At the PBEsol level, wurtzite AlN with Sc on 41.7% of the cation sites, with the dopants confined to every second basal plane (stress-free, Al28Sc20N48 cell) (remark: the same calculation in r2SCAN+rVV10 missed its lab check) shows an electromechanical coupling factor kt² of 17.8 %.